HSE06 gives a Ge dopant on a S site in molybdenite (MoS2) [P63/mmc] a transition level ε(1-/0) measured from the VBM of 0.21 eV, a transition level ε(1-/0) measured down from the CBM of 1.24 eV, a transition level ε(2-/1-) measured from the VBM of 1.01 eV and a transition level ε(2-/1-) measured down from the CBM of 0.43 eV.

HSE06 on r2SCAN geometries predicts that an In atom (bonded to 6 O; 3.20 Å from the defect) at an O vacancy holding one H (charge +1; as H on metal; the missing O was bonded to 1 In and 2 Zn; nearest metals Zn at 1.8 Å, In at 2.2 Å, Zn at 2.3 Å, In at 2.8 Å and Ga at 3.1 Å) in InGaZnO4 (amorphous, quench rate = 270 K/ps) (remark: such values missed their lab check, which had only other elements; a learned potential made the glass; includes a lasting rearrangement of the glass) has a ¹¹⁵In C_Q of -116 MHz.

HSE06 gives interstitial O adjacent to the H interstitial in α-quartz SiO2 (most stable geometry for each charge state) (remark: not checked against measurements) a transition level ε(0/1+) measured from the VBM of 2.23 eV, a pressure coefficient of the energy separation from the VBM up to the (+1/0) level of 71 meV/GPa and a d(E_C − E_T)/dp, +1/0 level of 34 meV/GPa.

r²SCAN predicts that a Bi dopant on a Hf site in monoclinic HfO2 [P21/c] (charge -1, atom: Bi with 7 O at 2.17 to 2.49 Å, part of the defect) has a ground-state Bader charge of Bi of 2.03 e.

HSE06 gives O-vacancy defect near the interface between HfO2 and Si(001) (0.3 Å into the amorphous HfO2 film, measured from interface 1 (top (001) surface of Si in contact with HfO2), mixed-coordination site (1 Hf, 2 Si)) (remark: one site in one model; one charge is only metastable; the defect moves or rebonds away from this site; a nearby site is lower; this method missed its lab check) a thermodynamic charge-state transition energy (+1/0) from the top of the silicon valence band of -0.54 eV, a (+1/0) charge transition level below the CBM of Si of 1.66 eV, a thermodynamic transition level ε(+1/0) relative to the valence band maximum of amorphous HfO2 of 1.65 eV and an E_CBM(a-HfO2) − ε(+1/0) of 3.91 eV.

r2SCAN+rVV10 + harmonic transition-state theory on rescaled rev-vdW-DF2 geometries and vibrations gives inward hopping of F at the Si termination of TaSi2(10-12) (1.0 × 10¹⁴ F atoms/cm², migration from the most favorable site no deeper than 2.15 Å to the most favorable one 2.15–4.3 Å deep) (remark: not checked against measurements; a host atom moved far off its site; the saddle leads to a state with a displaced host atom) a log₁₀ rate constant (s⁻¹) at 200 °C of -0.9, a log₁₀ rate constant (s⁻¹) at 300 °C of 1.4 and a log₁₀ rate constant (s⁻¹) at 400 °C of 3.1.

PBEsol gives Al substituting for Mo in an amorphous SiO2 capacitor with Mo(110) electrodes and 1.8 additional O atoms per nm² (electrode plane in contact with the oxide, interface 1, first shell of 6 Mo + 2 O, defect coverage 8.9×10¹³ cm⁻²) (remark: one site in one model; includes a wider rearrangement of the stack; only its sign was checked against measurements) an electron Schottky barrier shift (positive if the effective work function rises) of -0.01 eV.

rev-vdW-DF2//r2SCAN+rVV10 gives the reaction Mo(NtBu)2(NMe2)2 → Mo(NtBu)2(NMe2)* + NMe2* (Mo(NtBu)2(NMe2)2 = bis(tert-butylimido)bis(dimethylamido)molybdenum) at a full inhibitor layer of ethanol (bound by EtOH → C2H5O* + ½ H2; 6.7 per nm²) on W(110) (clean surface) (1.48 nm² of surface per supercell) (remark: not checked against measurements; a product has no bond to the surface, and might desorb; the inhibitors move aside, over an unknown barrier) a reaction energy with the products still adsorbed, referenced to the separated reactants of 1.67 eV.

r2SCAN+rVV10//rev-vdW-DF2 gives the reaction of adsorbed Ta(CH3O)2 with adsorbed H to form adsorbed Ta(CH3O) and adsorbed CH3OH on the Al-terminated (110) facet of Al3Ta (remark: this method puts whole depositions too far uphill) a surface reaction energy ΔE, each adsorbate in its own cell of 1.03 eV.

r2SCAN+rVV10 predicts that the reaction Ge-H* + InMe3 → Ge-InMe2* + CH4 (ligand exchange on a hydrogen-ended surface) on Ge(100)-(2×1) with H-Ge-Ge-H surface dimers (slab model with a 1.28 nm² lateral cell) has a zero-point correction to E_a from the adsorbed state of -0.02 eV, a difference in zero-point energy between the transition state and the separated reactants of 0.01 eV, a zero-point vibrational contribution to ΔE_ads in the pre-reaction state of 0.03 eV and a zero-point correction to ΔE_rxn, from the separated reactants to the separated products of 0.11 eV.

RPBE on r2SCAN geometries predicts that Ti on Ru's site in RuAl [Pm-3m] (rich limits set by the pure elements or spontaneous vacancies, ignoring other compounds) (remark: not checked against measurements) has a solution energy of Ti under Ru-rich conditions, relative to bulk Ti of 0.07 eV and a solution energy of Ti under Al-rich conditions, relative to bulk Ti of -1.20 eV.

PBEsol on HSE06 geometries gives the Cr interstitial adjacent to a substitutional Al dopant in Si-I (charge 0, spin 5/2, about C3v symmetry, nucleus: Si with 3 Si at 2.34 to 2.39 Å, 1 Al at 2.48 Å and 1 Cr at 2.73 Å, 2.73 Å from the atom with the most spin, mean of 3 alike) a Voronoi spin population of the atom of 0.078 electrons.